First-principles data

Q: What does r2SCAN give for the (0 1 0) face of lithium metatantalate (LiTaO₃) in Pnma (outermost layer a half-occupied layer of Li, subsurface O, from the bulk band edges)?
A: The ionization potential is 5.55 eV.

Task: estimate the HSE06 result for the (101̄1) face of CsH₃Mg in R3̄m (outermost layer Cs, subsurface H, from the bulk band edges).
Answer: ionization potential 4.54 eV

Task: estimate the r2SCAN result for the (1 1 0) face of Ba₃BiIrO₉Ru in Cc (outermost layer a half-occupied layer of Ba₂Bi₂, subsurface O and 2 O, from the bulk band edges).
Answer: ionization potential 3.06 eV

Q: What does r2SCAN give for the (101̄0) face of Nb₂O₉Sr₄ in P6₃/m (outermost layer 2 Sr (out of Sr₂Nb₂), subsurface 2 O, O, O, 2 Nb (out of Sr₂Nb₂) and 2 O, from the bulk band edges)?
A: The ionization potential is 4.21 eV.

Task: estimate the r2SCAN+rVV10 result for the (0 0 1) face of MgScSe₄Y in Imma (outermost layer a half-occupied layer of Mg, subsurface 2 Se, from the bulk band edges).
Answer: ionization potential 5.49 eV

Q: What does r2SCAN give for the (112̄0) face of neodymium triperchlorate (Nd(ClO₄)₃) in P6₃/m (outermost layer O, subsurface 2 O, a half-occupied layer of Cl₂O₂, 2 O, Cl, 2 O and Cl, from the bulk band edges) (remark: 4f levels left out)?
A: The ionization potential is 9.30 eV.

Task: estimate the r2SCAN+rVV10 result for the (100) surface of C12H8FeN10 in C2/m (ending in H over H, C, C, CH, N and C, from the bulk band edges).
Answer: ionization potential 3.38 eV

Q: What does r2SCAN+U give for the (1 0 0) face of Ca₃Mo₂O₇ in Cc (outermost layer O, subsurface Ca, from the bulk band edges)?
A: The ionization potential is 3.08 eV.

Task: estimate the HSE06 result for the (101) surface of MgNiO2 in I41/amd (ending in NiO over MgO, from the bulk band edges).
Answer: ionization potential 6.25 eV

Task: estimate the r2SCAN+rVV10 result for the (001) surface of Ba2HfTe2S2 in I4/mmm (ending in Te over Ba, from the bulk band edges).
Answer: ionization potential 4.89 eV

Q: What does HSE06 give for the (0 0 1) face of Cd₂Mn₃O₈ in C2/m (outermost layer Cd, subsurface 2 O, from the bulk band edges)?
A: The ionization potential is 6.67 eV.

Q: What does r2SCAN give for the (010) surface of BaMgF4 in Cmc21 (ending in F over F and Ba, from the bulk band edges)?
A: The ionization potential is 8.81 eV.

Task: estimate the r2SCAN result for the (0 0 1) face of Mo₂O₉Zn₃ in P2₁/m (outermost layer O, subsurface O and Mo, from the bulk band edges).
Answer: ionization potential 8.09 eV

Q: What does r2SCAN+rVV10 give for the (10-10) surface of BaCa2Se3 in P-3m1 (ending in half a plane of BaSe over CaSe, from the bulk band edges)?
A: The ionization potential is 4.42 eV.

Task: estimate the HSE06 result for the (0 1 0) face of AuCdCsS₂ in Cmme (outermost layer a half-occupied layer of Cs, subsurface S, from the bulk band edges).
Answer: ionization potential 3.13 eV

Task: estimate the HSE06 result for the (0 0 1) face of NiP₄Si₃ in I4̄2m (outermost layer a half-occupied layer of NiSi, subsurface 2 P, from the bulk band edges).
Answer: ionization potential 4.81 eV